First-principles data

Crystal & Symmetry & System & observed & Method & Result \\
\hline
monoclinic GaSbTe3 & Cc, no. 9 & - & - & SevenNet-l3i5 (machine-learned potential) & V/N 36 Å³/atom \\
rhombohedral ZrTaCSi & R3m, no. 160 & at 9 GPa & - & DFT-PBE & V/N 14 Å³/atom \\
zincblende Si0.5Ge0.5 & - & - & Si0.5Ge0.5 (alloy, amorphous): optical gap = 1.45 eV (film, hydrogenated a-Si,Ge:H, about 50 at.% Ge, glow discharge, Tauc plot) & HSE03 & computed bandgap 1.0 eV \\
molybdenum sulfide (MoS2) & - & two-dimensional crystal, uniaxially strained by +1.5% along a shortest lattice vector & - & REBO (force field) & ΔE vs. the undeformed cell 2.821 meV per atom; in-plane uniaxial stress (+ tensile, − compressive) 2.073 N/m \\